Calculated properties

Crystal & Symmetry & System & Theory & Remark & Density of states within about 0.4 eV of the Fermi energy [states/eV per atom] \\
\hline
TaSnS2Se2 & Pm & - & DFT (LDA) & - & 0.321 \\
ZrZn2Ga & P4/mmm & neutral Zn-on-Zr antisite, 32-atom cell & DFT-PBEsol & - & 0.373 \\
SnCuO2 & P4mm & point defect Sb_Cu, 1 in 8 & optB88-vdW & - & 0.236 \\
ZrWTe8 & P422 & - & DFT-PBE & - & 0.328 \\
(010)-oriented orthorhombic nickel germanide surface & - & 3.5 Å film & DFT (LDA) & - & 0.688 \\
delta-niobium dihydride & - & - & BLYP & - & 0.372 \\
Fe2VN3 & P3m1 & neutral V vacancy, 24-atom cell & DFT-PBEsol & doubtful & 0.573 \\
MoAl5 & P6_322 & point defect Cd_Al (site 2 of 3), 1 in 30 & DFT-r2SCAN & - & 0.222 \\
HfTi3Si8 & C222 & - & DFT-PBE & - & 0.331 \\
tin carbide (SnC) & R3m & point defect Cu_i^{0}, 32-atom cell & BLYP & - & 0.127 \\
anti-Th3P4-type La4Sb3 & - & point defect Pb_Sb, 1 in 12 & DFT (LDA) & - & 0.844 \\
RuIr & R-3m & point defect Pt_Ru, 1 in 16 & DFT-PBEsol & - & 0.934 \\